- 4H-SiC (P63mc), Co on Si's site, 4H polytype, charge -1, spin 2, on the hexagonal site of Si, about Cs symmetry, nucleus: Si with 4 C at 1.84 to 1.90 Å, 3.08 Å from the atom with the most spin: HSE06 (remark: the ground state is unsure; the isotropic part lacks core polarization) ²⁹Si HFC A$_{xx}$ (principal value of smallest magnitude) -1.66 MHz, ²⁹Si A-tensor principal component of second-largest magnitude -2.26 MHz, ²⁹Si principal hyperfine coupling constant of largest magnitude -4.01 MHz
- SiI$_2$OC(CH$_3$)(CHC(CH$_3$)(O))* on mixed Co/Si-terminated CoSi(100): RPBE//rev-vdW-DF2 (remark: the same calculation in rev-vdW-DF2 missed its lab check; an adsorbate has partly split; some starts fell apart, so it may be short-lived) formation energy with gas-phase CH$_4$, H$_2$O, SiH$_4$, HI and H$_2$ molecules as reference 3.66 eV
- gaseous In(MeCp)Me2, name: dimethyl(methylcyclopentadienyl)indium: PBE0-D3(BJ)//ωB97X-D3(BJ) (remark: not checked against measurements) vertical IE 7.60 eV, adiabatic ionisation potential (AIP) 7.08 eV, adiabatic electron affinity (anion optimises to a rearranged structure) 0.54 eV, vertical detachment energy (VDE) of the structurally rearranged anion 1.40 eV
- near-interfacial oxygen vacancy in the SiO$_2$/GaN(1$\bar{1}$00) system, z = 2.2 Å into a-SiO$_2$ (z = 0 at interface 2), bonding neighbors: 2 Si: r2SCAN (remark: one site in one model; the same calculation in HSE06 missed its lab check) Hubbard U of the defect level, U_eff, with q = +1 as the middle charge state 0.15 eV
- one Ne atom on free-standing graphene with a divacancy whose 4 rim atoms are replaced by O, permeation TS: r²SCAN+rVV10 guest–midplane distance 0.00 angstrom, in-plane radial distance r from the defect center 0.00 angstrom, AIM atomic charge q(Ne) -0.03 e, minimum interatomic distance d$_{min}$ between guest neon and the sheet's oxygen 2.11 angstrom, minimum interatomic distance d$_{min}$ between guest neon and the sheet's carbon 2.60 angstrom, aperture expansion (mean in-plane nearest-neighbor displacement away from the guest) 0.07 angstrom
- ZnO:Zr (P6_3mc, N_Zr = 8.8×10²⁰ cm⁻³, substitutional on 2.08% of the Zn sublattice), periodically doped with neutral impurities, r2SCAN cell parameters from before doping, excluding SOC: LAK on r²SCAN geometries (remark: the same calculation in HSE06 missed its lab check) Burstein–Moss shift of the undoped host at the same electron concentration in the rigid-band approximation 1.615 eV, optical mass for the same number of electrons added to the frozen bands of the undoped host 0.520 mₑ, unscreened plasma energy of the undoped host in the rigid-band approximation at the same electron concentration 2.16 eV
- gas-phase dissociative electron attachment e⁻ + Mo(iPrCp)2 → Mo(iPrCp)⁻ + iPrCp: r²SCAN-D4//ωB97X-D3(BJ) (remark: not checked against measurements) thermochemical reaction threshold ΔE(0 K) 4.14 eV
- Co (Fm$\bar{3}$m, cubic), free-standing 1 nm thick (111) film, 5-layer slab at 300 K, current in the [1$\bar{2}$1] direction: PBEsol (remark: not checked against measurements; a lower magnetic state may have been missed) ballistic conductance per unit width G/W 17.7 G₀/nm, ballistic conductance per unit cross-sectional area 1.37 ×10¹⁵ S/m², conductance per unit cross section relative to bulk in the ballistic limit 0.817, electrical conductivity normalized to the bulk value for the same constant relaxation time 0.795, relative contribution of the majority spin channel to the total ballistic conductance 36 %
- m-HfO$_2$, iron-on-hafnium substitution, minimum-energy configuration at every charge state: r2SCAN (remark: the supercell may bias an open shell's anisotropy; not checked against measurements) biaxial strain coefficient of the formation energy ((001) plane, tensile strain positive) in charge state -2, Fermi energy at the valence-band maximum -69 meV/%, rate of change of formation energy with axial tensile strain, stress applied along [100] only, charge -2, electron chemical potential at the valence band maximum -97 meV/%
- diffusion of the Mo self-interstitial along the coincidence interface of tetragonal MoSi2(110) with bcc Ta(110), heterointerface cell of 3:7 surface cells at 24.7°, Ta lattice strained to fit by 1.4% and -3.1%: RPBE (remark: the same calculation in r2SCAN missed its lab check; an idealized interface; metastable, as the host can rebuild around the defect; the defect's lowest form includes an antisite, and might come apart; may depend on the cell's width) activation energy for migration along [$\bar{1}$11] 1.38 eV, E$_m$ (in-plane, ⊥ [$\bar{1}$11]) 1.38 eV, minimum migration barrier over directions, relative to the bulk value 0.12 eV, migration barrier in the easiest direction minus the bulk's, plus the segregation energy -3.23 eV
- clean (110)-oriented RuAl surface, C atom (in C14H17Ru; bonded to H and 2 C, and to Ru of the surface) of reacted Ru(EtCp)2 (split into C14H17Ru (on Al and Ru) and H (on Ru)), adsorption density 1.00 nm⁻²: RPBE ΔSCF on r²SCAN+rVV10 geometries (remark: its lab check passed, but had no case like this; other products may be lower) C 1s XPS peak position on a Fermi-referenced binding-energy scale calibrated with one measured line 283.84 eV
- W native oxide, modeled as a-WO$_3$ with 4.1 OH/nm², reaction Mo(C6H6)2 → Mo(C6H6)* + C6H6, 1.46 nm² of surface per supercell: optB88-vdW//r²SCAN+rVV10 (remark: not checked against measurements; a structure isn't fully relaxed; may be too low, as electrons probably enter the slab's coarsely sampled conduction band; one patch of a glass that a learned potential made) net reaction energy with reactants and products at infinite separation -0.58 eV
- F$_2$-adsorbed hydroxylated m-ZrO$_2$ ($\bar{1}$11) surface, 4.5 bridging OH groups/nm², coverage 0.75 per nm², reacted: split into 2 × F (on Zr), 1 F-F bond opened: r²SCAN+rVV10 nonlocal correlation contribution to the adsorption energy (dispersion) -0.14 eV
- diamond-cubic Ge, antimony–vacancy pair (E center), net spin moment: 1 μB for charge -2, 0 μB for charge -3: HISS (remark: such barriers missed their lab check, and real ones can be far lower) classical electron-capture energy barrier from the crossing of the configuration-coordinate curves, initial charge -2 0.07 eV, Marcus barrier for conduction-band electron capture by the -2 charge state 0.10 eV
- isolated C⁰–Y⁰ atom pair, lowest electronic state found, relative to the separated-atom limit: scalar-relativistic r²SCAN (remark: not checked against measurements) interaction energy ΔE$_{int}$ at 0.125 Å 10892.0 eV, interaction energy ΔE$_{int}$ at 0.15 Å 7856.3 eV, interaction energy ΔE$_{int}$ at 0.2 Å 4570.3 eV, interaction energy ΔE$_{int}$ at 0.25 Å 2964.1 eV, interaction energy ΔE$_{int}$ at 0.3 Å 1998.5 eV, interaction energy ΔE$_{int}$ at 0.35 Å 1372.8 eV
- B11 TiAu (P4/nmm), r2SCAN structure: HSE06 average Fermi velocity 5.83 ×10⁵ m/s
- amorphous InGaZnO4 (cooled at 270 K/ps), Ga atom (bonded to 5 O; 3.56 Å from the defect) at an O vacancy holding one H (charge +1; as H on metal; the missing O was bonded to 2 In and 2 Zn; nearest metals Zn at 1.7 Å, Zn at 2.0 Å, In at 2.1 Å, In at 3.0 Å and In at 3.5 Å): r2SCAN (remark: not checked against measurements; a learned potential made the glass; without the cell's charged background, about 0.2 eV higher per unit of positive charge; with the core hole its sign may differ) Ga 1s binding energy shift in the initial-state approximation, relative to the Ga mean in the pristine film -0.03 eV, Ga 1s binding energy shift without final-state effects, relative to the same atom in the absence of the defect 0.24 eV
- GaN:Ge (P6_3mc, N_Ge = 9.2×10²⁰ cm⁻³, substitutional on 2.08% of the Ga sublattice), periodically doped with neutral impurities, r2SCAN cell parameters from before doping, excluding SOC: LAK on r²SCAN geometries (remark: the same calculation in HSE06 missed its lab check) computed doping-induced band gap change between the host-like band edges -0.048 eV
- rock salt-type GaN:Li,Nb (12.5% Li, 12.5% Nb, relative to all cations), relaxed lattice parameters and positions (zero stress), one Ga$_{36}$Li$_6$Nb$_6$N$_{48}$ SQS, no configurational averaging: r2SCAN (remark: not checked against measurements) a-axis length 4.266 angstrom
- the gas-phase reaction Ge(OEt)2 → GeH(OEt) + MeCHO: ωB97M(2)//PBE0-D3(BJ) (remark: not checked against measurements) molar enthalpy of reaction, Δ_rH_m, at 298 K 172.3 kJ/mol
- SiCl$_2$I$_2$(ads) → SiClI$_2$(ads) + Cl(ads) on Si-terminated PtSi(011) (axes b < a < c): optB88-vdW//rev-vdW-DF2 (remark: the same calculation in rev-vdW-DF2 missed its lab check; a pose with a barely broken bond is lower; further bonds break past the saddle) forward activation barrier from the adsorbed reactant 0.33 eV
- zinc-blende Si$_{0.5}$Ge$_{0.5}$ (F$\bar{4}$3m, cubic), silicon vacancy defect, ordered-alloy cell, N↑ − N↓ equivalent to 1 μB with defect charge +1 and 0 μB with defect charge 0: DD-r²SCAN (remark: the spin is unsure; a lower electronic state was found; such values missed their lab check) effective harmonic phonon energy of the q = +1 potential energy curve in the +1/0 configuration coordinate diagram 8 meV, E$_{rel}$ (q = 0, from the q = +1 geometry) 0.21 eV, Huang-Rhys parameter for charge state 0, from the relaxed geometry of charge state +1 23, effective harmonic phonon energy of the q = 0 potential energy curve in the +1/0 configuration coordinate diagram 9 meV, FWHM at 0 K of the luminescence from electron capture by a centre of charge +1 0.04 eV
- transformation of surface-bound Hf(NH)Cl into surface-bound Hf(HCl)N on the hafnium/nitrogen-terminated (100) face of HfN: harmonic transition-state theory on RPBE//rev-vdW-DF2 (remark: the program warned about an electronic state; probably too high; no saddle, and the path may rise further; a reactant or product has no intact minimum) log10 of the forward rate coefficient in s⁻¹ at 200 °C -16.6, log10 of the forward rate coefficient in s⁻¹ at 300 °C -11.2, log10 of the forward rate coefficient in s⁻¹ at 400 °C -7.3
- amorphous Si3N4 with 4.3 NH2 and 4.3 NH per nm², reaction N-H* + SiH2I2 → N-SiH2I* + HI, 1.16 nm² cell, gas at 10 Pa: transition-state theory on ωB97M-V//r²SCAN+rVV10 (remark: r2SCAN+rVV10 missed its lab check on sticking probabilities; its edge-sharing tetrahedra may be unusually reactive; one patch of a glass that a learned potential made; the adsorbed by-product has given its proton to another atom; the slab has a lower form) log10 of the backward rate constant (s⁻¹) at 250 °C 3.2
- reaction 5/3 Al(C2H5)3(g) + 1/2 [CoCl2]2(g) → CoAl(s) + 2/3 AlCl3(g) + 5 C2H4(g) + 5/2 H2(g): ωB97M(2) with measured sublimation enthalpies and rev-vdW-DF2's formation energy of the solid (remark: the same calculation in ωB97M-V missed its lab check) change in enthalpy on reaction, ΔH, at 298 K 0.75 eV
- OH-terminated anatase TiO$_2$(001) (4.7 terminal OH nm⁻²), Ti atom (in C6H18N3Ti; bonded to 3 N, and to O of the surface) of the adsorbed product of the step O-H* + Ti(NMe2)4 → O-Ti(NMe2)3* + HNMe2, adsorption density 0.78 nm⁻²: r²SCAN ΔSCF on r²SCAN+rVV10 geometries (remark: not checked against measurements; the real surface's full reconstruction is left out; the product may have lower forms; less sure for a transition metal in a compound) core-level Ti 2p3/2 binding-energy shift (relative to Ti bonded to 4 N in gaseous Ti(NMe2)4) 0.44 eV, initial-state part of the Ti 2p3/2 shift (relative to Ti bonded to 4 N in gaseous Ti(NMe2)4) 1.18 eV, final-state (screening) part of the Ti 2p3/2 shift (relative to Ti bonded to 4 N in gaseous Ti(NMe2)4) -0.74 eV
- amorphous phase of In-Ga-Zn-O with 5:1:3 cation stoichiometry, Ga atom (bonded to 4 O at 1.82 to 1.88 Å) (the lower in coupling of 2 such), defect-free quenched configuration #1: r²SCAN with semicore states (remark: such values missed their lab check; a learned potential made the glass) NQCC C_Q for Ga-71 -14.9 MHz
- gaseous iPrOH, name: isopropanol: ωB97M-V//ωB97X-D3(BJ) ΔE for cation relaxation from the neutral equilibrium structure -0.46 eV
- Hg$_2$Cs (Imma, orthorhombic), r²SCAN geometry, a < b < c setting: r2SCAN product of bulk resistivity and electron mean free path for current along a, with constant mean free path 24.2 ×10⁻¹⁶ Ω m², product of bulk resistivity and electron mean free path for current along b, with constant mean free path 30.3 ×10⁻¹⁶ Ω m², (ρ₀λ)_c, constant mean free path 35.5 ×10⁻¹⁶ Ω m², ρ×λ figure of merit (constant mean free path, from the isotropic average of the conductivity tensor) 29.3 ×10⁻¹⁶ Ω m²
- the reactant complex of the gas-phase addition Ta((CH3)3CN)(N(CH3)2)3 + CH3OH → Ta((CH3)3CNH)(N(CH3)2)3(CH3O), singlet: PBE0-D3(BJ)//ωB97X-D3(BJ) (remark: not checked against measurements) H$_{rel}$ (298 K, separated reactants as zero) -29.2 kJ/mol
- gaseous Ir(CNMe)⁻, singlet, anion of: (methyl isocyanide)iridium: ωB97X-D3(BJ) Ir(center)–C(ligand) distance 1.714 angstrom
- TiN(111), with a full layer of O in the places of the next N, and H on one O in three, etch step *Ti + *OH + HCl(g) → *Ti-Cl + H2O(g) (HCl turning OH into H2O), periodic surface cell, 0.93 nm² in area: r²SCAN+rVV10 (remark: not checked against measurements; a lower path may exist; a structure isn't fully relaxed; a surface atom is also pulled from its site) forward activation barrier starting from the adsorbed reactant 2.30 eV, apparent activation barrier relative to the separated reactants 1.72 eV, reverse activation barrier relative to the adsorbed products 0.45 eV